Formula & Symmetry & Theory & Remark & Electron effective mass m* [m_e] \\
\hline
Al4InGaSe6 (aluminum indium gallium selenide) & Cm, #8 & r²SCAN+D3(BJ) & doubtful & 0.46 \\
SrInGaO4 (strontium indium gallium oxide) & Imma, #74 & PBEsol & - & 0.28 \\